Relaxed structures from a DFT study of Si2Cl6 adsorbed on Si-terminated IrSi(011) (axes b < a < c) precovered with 5.1 F per nm²

They can include metastable forms and reference structures, such as a clean host or a free molecule. Learned potentials proposed many of the starting structures, and made any amorphous part.

A slab (Cl6F8Ir48Si50), relaxed in rev-vdW-DF2 with the first 48 atoms held:
112
Lattice="13.176 0 0 -5.5698 11.9409 0 0 0 30" pbc="T T F"
Si 6.923 2.416 6
Si -0.296 2.818 6
Si 2.237 5.401 6
Si 8.194 5.803 6
Si -2.449 8.386 6
Si 3.507 8.788 6
Si 6.04 11.371 6
Si -1.179 11.774 6
Ir 0.398 0.6 6.788
Ir 4.62 2.107 6.788
Ir 8.888 3.585 6.788
Ir -0.066 5.092 6.788
Ir 4.201 6.571 6.788
Ir 8.423 8.078 6.788
Ir -0.485 9.556 6.788
Ir 3.737 11.063 6.788
Ir 6.696 0.194 7.05
Ir 10.963 1.672 7.05
Ir 2.009 3.179 7.05
Ir 6.277 4.657 7.05
Ir -2.677 6.164 7.05
Ir 1.59 7.643 7.05
Ir 5.812 9.15 7.05
Ir -3.096 10.628 7.05
Si 2.703 0.961 7.837
Si 8.66 1.364 7.837
Si 11.193 3.947 7.837
Si 3.973 4.349 7.837
Si 6.506 6.932 7.837
Si -0.713 7.334 7.837
Si 1.82 9.917 7.837
Si 7.777 10.319 7.837
Si 12.434 0.724 8.916
Si 5.215 1.126 8.916
Si 7.747 3.709 8.916
Si 0.528 4.111 8.916
Si 3.061 6.694 8.916
Si 9.018 7.096 8.916
Si -1.625 9.68 8.916
Si 4.331 10.082 8.916
Ir 10.131 0.415 9.704
Ir 1.222 1.894 9.704
Ir 5.444 3.401 9.704
Ir 9.712 4.879 9.704
Ir 0.758 6.386 9.704
Ir 5.025 7.864 9.704
Ir -3.929 9.371 9.704
Ir 0.339 10.849 9.704
Ir 7.507 1.503 9.877
Ir -1.372 2.961 9.88
Ir 2.821 4.482 9.883
Ir 7.12 5.945 9.878
Ir -1.868 7.47 9.877
Ir 2.427 8.929 9.882
Ir 6.625 10.457 9.877
Ir -2.255 11.916 9.88
Si 3.514 2.257 10.729
Si 9.503 2.645 10.704
Si -1.186 5.258 10.704
Si 4.821 5.626 10.699
Si 7.317 8.236 10.7
Si 0.11 8.618 10.729
Si 2.618 11.228 10.693
Si -4.547 11.595 10.703
Si 0.129 2.099 11.919
Si 6.083 2.494 11.935
Si 8.63 5.086 11.933
Si 1.399 5.475 11.92
Si 3.933 8.058 11.922
Si -3.269 8.482 11.936
Si -0.755 11.061 11.931
Si 5.209 11.458 11.92
Ir 6.865 0.266 12.485
Ir 10.959 1.851 12.486
Ir 2.167 3.253 12.499
Ir 6.281 4.835 12.482
Ir -2.51 6.252 12.498
Ir 1.592 7.81 12.483
Ir 5.969 9.219 12.468
Ir -3.104 10.819 12.504
Ir 8.361 2.843 12.718
Ir -0.526 4.296 12.713
Ir 3.672 5.821 12.708
Ir 7.978 7.292 12.719
Ir 3.297 10.266 12.694
Ir 7.471 11.797 12.705
Ir 4.165 1.32 12.765
Ir -0.991 8.831 12.776
Si 9.06 0.621 13.582
Si 1.832 1.027 13.593
Si 4.372 3.627 13.592
Si 10.353 3.994 13.588
Si -0.297 6.578 13.588
Si 5.669 6.975 13.577
Si 8.145 9.585 13.585
Si 1.028 9.961 13.574
F 9.225 0.583 15.181
F 1.655 1.17 15.186
F 4.54 3.63 15.192
F 10.262 4.132 15.187
F -0.109 6.503 15.184
F 5.572 7.115 15.175
F 8.208 9.588 15.191
F 1.076 10.033 15.188
Cl 4.73 0.469 15.829
Cl -1.922 9.185 15.781
Si -1.353 10.773 16.989
Cl 1.019 8.222 17.953
Cl 2.045 11.418 18.031
Cl -2.982 11.279 18.106
Si 0.481 10.149 18.355
Cl -0.118 10.291 20.306

A slab (Cl6F8Ir48Si50), relaxed in rev-vdW-DF2 with the first 48 atoms held:
112
Lattice="13.176 0 0 -5.5698 11.9409 0 0 0 30" pbc="T T F"
Si 6.923 2.416 6
Si -0.296 2.818 6
Si 2.237 5.401 6
Si 8.194 5.803 6
Si -2.449 8.386 6
Si 3.507 8.788 6
Si 6.04 11.371 6
Si -1.179 11.774 6
Ir 0.398 0.6 6.788
Ir 4.62 2.107 6.788
Ir 8.888 3.585 6.788
Ir -0.066 5.092 6.788
Ir 4.201 6.571 6.788
Ir 8.423 8.078 6.788
Ir -0.485 9.556 6.788
Ir 3.737 11.063 6.788
Ir 6.696 0.194 7.05
Ir 10.963 1.672 7.05
Ir 2.009 3.179 7.05
Ir 6.277 4.657 7.05
Ir -2.677 6.164 7.05
Ir 1.59 7.643 7.05
Ir 5.812 9.15 7.05
Ir -3.096 10.628 7.05
Si 2.703 0.961 7.837
Si 8.66 1.364 7.837
Si 11.193 3.947 7.837
Si 3.973 4.349 7.837
Si 6.506 6.932 7.837
Si -0.713 7.334 7.837
Si 1.82 9.917 7.837
Si 7.777 10.319 7.837
Si 12.434 0.724 8.916
Si 5.215 1.126 8.916
Si 7.747 3.709 8.916
Si 0.528 4.111 8.916
Si 3.061 6.694 8.916
Si 9.018 7.096 8.916
Si -1.625 9.68 8.916
Si 4.331 10.082 8.916
Ir 10.131 0.415 9.704
Ir 1.222 1.894 9.704
Ir 5.444 3.401 9.704
Ir 9.712 4.879 9.704
Ir 0.758 6.386 9.704
Ir 5.025 7.864 9.704
Ir -3.929 9.371 9.704
Ir 0.339 10.849 9.704
Ir 7.508 1.498 9.879
Ir -1.371 2.96 9.878
Ir 2.82 4.487 9.876
Ir 7.119 5.946 9.877
Ir -1.865 7.471 9.88
Ir 2.432 8.929 9.878
Ir 6.624 10.455 9.881
Ir -2.26 11.913 9.883
Si 3.503 2.269 10.694
Si 9.509 2.641 10.696
Si -1.18 5.252 10.705
Si 4.814 5.632 10.696
Si 7.303 8.242 10.706
Si 0.135 8.611 10.705
Si 2.632 11.215 10.71
Si -4.57 11.602 10.732
Si 0.129 2.089 11.934
Si 6.087 2.493 11.922
Si 8.623 5.084 11.924
Si 1.399 5.485 11.931
Si 3.941 8.073 11.935
Si -3.281 8.465 11.922
Si -0.757 11.041 11.924
Si 5.218 11.455 11.935
Ir 6.849 0.26 12.471
Ir 10.954 1.853 12.488
Ir 2.169 3.252 12.476
Ir 6.274 4.828 12.468
Ir -2.515 6.236 12.489
Ir 1.596 7.821 12.49
Ir 5.982 9.224 12.505
Ir -3.095 10.8 12.499
Ir 4.169 1.308 12.7
Ir 8.356 2.845 12.699
Ir -0.52 4.297 12.718
Ir 3.675 5.824 12.711
Ir 7.971 7.28 12.712
Ir -1.01 8.802 12.719
Ir 3.292 10.282 12.74
Ir 7.489 11.8 12.774
Si 9.03 0.641 13.58
Si 1.893 1.017 13.592
Si 4.367 3.604 13.575
Si 10.349 3.994 13.587
Si -0.314 6.589 13.589
Si 5.676 6.955 13.58
Si 8.197 9.56 13.589
Si 0.978 9.963 13.587
F 9.063 0.702 15.187
F 1.866 1.173 15.193
F 4.535 3.574 15.173
F 10.247 4.122 15.186
F -0.148 6.562 15.187
F 5.61 7.019 15.184
F 8.384 9.491 15.188
F 0.879 10.101 15.186
Cl 12.134 0.225 15.754
Cl 4.319 9.699 16.224
Si 5.587 11.006 17.175
Cl 7.378 7.913 17.851
Cl 10.089 0.337 18.36
Cl -4.212 10.83 18.351
Si 7.179 9.844 18.477
Cl 6.527 9.85 20.417

A slab (Cl6F8Ir48Si50), relaxed in rev-vdW-DF2 with the first 48 atoms held:
112
Lattice="13.176 0 0 -5.5698 11.9409 0 0 0 30" pbc="T T F"
Si 6.923 2.416 6
Si -0.296 2.818 6
Si 2.237 5.401 6
Si 8.194 5.803 6
Si -2.449 8.386 6
Si 3.507 8.788 6
Si 6.04 11.371 6
Si -1.179 11.774 6
Ir 0.398 0.6 6.788
Ir 4.62 2.107 6.788
Ir 8.888 3.585 6.788
Ir -0.066 5.092 6.788
Ir 4.201 6.571 6.788
Ir 8.423 8.078 6.788
Ir -0.485 9.556 6.788
Ir 3.737 11.063 6.788
Ir 6.696 0.194 7.05
Ir 10.963 1.672 7.05
Ir 2.009 3.179 7.05
Ir 6.277 4.657 7.05
Ir -2.677 6.164 7.05
Ir 1.59 7.643 7.05
Ir 5.812 9.15 7.05
Ir -3.096 10.628 7.05
Si 2.703 0.961 7.837
Si 8.66 1.364 7.837
Si 11.193 3.947 7.837
Si 3.973 4.349 7.837
Si 6.506 6.932 7.837
Si -0.713 7.334 7.837
Si 1.82 9.917 7.837
Si 7.777 10.319 7.837
Si 12.434 0.724 8.916
Si 5.215 1.126 8.916
Si 7.747 3.709 8.916
Si 0.528 4.111 8.916
Si 3.061 6.694 8.916
Si 9.018 7.096 8.916
Si -1.625 9.68 8.916
Si 4.331 10.082 8.916
Ir 10.131 0.415 9.704
Ir 1.222 1.894 9.704
Ir 5.444 3.401 9.704
Ir 9.712 4.879 9.704
Ir 0.758 6.386 9.704
Ir 5.025 7.864 9.704
Ir -3.929 9.371 9.704
Ir 0.339 10.849 9.704
Ir 7.506 1.5 9.878
Ir -1.372 2.959 9.877
Ir 2.821 4.487 9.88
Ir 7.116 5.944 9.881
Ir -1.865 7.467 9.883
Ir 2.433 8.931 9.879
Ir 6.623 10.458 9.877
Ir -2.255 11.916 9.878
Si 3.499 2.272 10.704
Si 9.511 2.64 10.7
Si -1.169 5.238 10.728
Si 4.811 5.63 10.716
Si 7.306 8.241 10.697
Si 0.137 8.611 10.698
Si 2.624 11.223 10.703
Si -4.56 11.604 10.7
Si 0.132 2.112 11.938
Si 6.083 2.494 11.923
Si 8.616 5.074 11.92
Si 1.404 5.481 11.937
Si 3.933 8.064 11.935
Si -3.288 8.464 11.922
Si -0.753 11.053 11.923
Si 5.204 11.46 11.933
Ir 6.855 0.264 12.483
Ir 10.965 1.857 12.494
Ir 2.175 3.253 12.5
Ir 6.274 4.829 12.489
Ir -2.526 6.237 12.486
Ir 1.585 7.822 12.489
Ir 5.972 9.226 12.479
Ir -3.102 10.799 12.471
Ir 4.165 1.309 12.708
Ir 8.353 2.828 12.702
Ir 3.68 5.826 12.743
Ir 7.969 7.281 12.703
Ir -1.019 8.815 12.7
Ir 3.284 10.271 12.718
Ir 7.479 11.801 12.717
Ir -0.52 4.319 12.774
Si 9.053 0.623 13.588
Si 1.873 0.992 13.585
Si 4.381 3.595 13.593
Si 10.324 3.998 13.584
Si -0.332 6.622 13.583
Si 5.683 6.981 13.585
Si 8.169 9.576 13.578
Si 0.976 9.965 13.583
F 9.214 0.602 15.186
F 1.832 1.067 15.19
F 4.58 3.524 15.186
F 10.126 4.145 15.171
F -0.26 6.685 15.195
F 5.657 7.13 15.185
F 8.336 9.546 15.175
F 0.871 10.106 15.18
Cl 0.056 3.546 15.919
Cl 2.796 6.181 16.011
Si -0.07 4.657 17.667
Si 1.668 6.261 17.736
Cl -1.89 5.56 17.823
Cl 0.914 8.142 17.96
Cl 0.158 3.335 19.211
Cl 2.908 5.833 19.305

A slab (Cl6F8Ir48Si50), relaxed in rev-vdW-DF2 with the first 48 atoms held:
112
Lattice="13.176 0 0 -5.5698 11.9409 0 0 0 30" pbc="T T F"
Si 6.923 2.416 6
Si -0.296 2.818 6
Si 2.237 5.401 6
Si 8.194 5.803 6
Si -2.449 8.386 6
Si 3.507 8.788 6
Si 6.04 11.371 6
Si -1.179 11.774 6
Ir 0.398 0.6 6.788
Ir 4.62 2.107 6.788
Ir 8.888 3.585 6.788
Ir -0.066 5.092 6.788
Ir 4.201 6.571 6.788
Ir 8.423 8.078 6.788
Ir -0.485 9.556 6.788
Ir 3.737 11.063 6.788
Ir 6.696 0.194 7.05
Ir 10.963 1.672 7.05
Ir 2.009 3.179 7.05
Ir 6.277 4.657 7.05
Ir -2.677 6.164 7.05
Ir 1.59 7.643 7.05
Ir 5.812 9.15 7.05
Ir -3.096 10.628 7.05
Si 2.703 0.961 7.837
Si 8.66 1.364 7.837
Si 11.193 3.947 7.837
Si 3.973 4.349 7.837
Si 6.506 6.932 7.837
Si -0.713 7.334 7.837
Si 1.82 9.917 7.837
Si 7.777 10.319 7.837
Si 12.434 0.724 8.916
Si 5.215 1.126 8.916
Si 7.747 3.709 8.916
Si 0.528 4.111 8.916
Si 3.061 6.694 8.916
Si 9.018 7.096 8.916
Si -1.625 9.68 8.916
Si 4.331 10.082 8.916
Ir 10.131 0.415 9.704
Ir 1.222 1.894 9.704
Ir 5.444 3.401 9.704
Ir 9.712 4.879 9.704
Ir 0.758 6.386 9.704
Ir 5.025 7.864 9.704
Ir -3.929 9.371 9.704
Ir 0.339 10.849 9.704
Ir 7.508 1.501 9.878
Ir -1.372 2.959 9.88
Ir 2.821 4.488 9.874
Ir 7.118 5.943 9.879
Ir -1.865 7.472 9.879
Ir 2.431 8.929 9.88
Ir 6.624 10.456 9.877
Ir -2.261 11.912 9.886
Si 3.506 2.269 10.69
Si 9.508 2.64 10.704
Si -1.181 5.253 10.703
Si 4.816 5.629 10.704
Si 7.305 8.242 10.696
Si 0.133 8.612 10.706
Si 2.628 11.221 10.7
Si -4.572 11.599 10.739
Si 0.126 2.089 11.931
Si 6.09 2.497 11.925
Si 8.62 5.072 11.927
Si 1.397 5.487 11.931
Si 3.936 8.066 11.932
Si -3.286 8.465 11.922
Si -0.757 11.042 11.927
Si 5.22 11.456 11.937
Ir 6.851 0.261 12.47
Ir 10.956 1.847 12.493
Ir 2.17 3.257 12.465
Ir 6.271 4.829 12.485
Ir -2.521 6.234 12.483
Ir 1.589 7.819 12.49
Ir 5.976 9.225 12.486
Ir -3.095 10.8 12.512
Ir 4.169 1.31 12.697
Ir 8.359 2.836 12.714
Ir -0.522 4.296 12.715
Ir 3.674 5.825 12.718
Ir 7.962 7.271 12.697
Ir -1.014 8.804 12.719
Ir 3.286 10.272 12.716
Ir 7.494 11.801 12.784
Si 9.038 0.62 13.587
Si 1.89 1.033 13.58
Si 4.365 3.601 13.579
Si 10.352 3.99 13.591
Si -0.321 6.588 13.588
Si 5.669 6.973 13.586
Si 8.184 9.549 13.575
Si 0.98 9.962 13.585
F 9.113 0.615 15.192
F 1.85 1.252 15.173
F 4.516 3.567 15.178
F 10.255 4.129 15.188
F -0.16 6.563 15.186
F 5.583 7.111 15.185
F 8.369 9.427 15.169
F 0.883 10.104 15.183
Cl 12.186 0.168 15.778
Cl -2.328 10.647 16.642
Si 7.263 11.327 17.599
Cl 6.581 9.411 17.76
Si -3.592 11.468 18.031
Cl 2.467 1.49 18.32
Cl 11.955 0.545 19.041
Cl -3.367 10.442 19.791
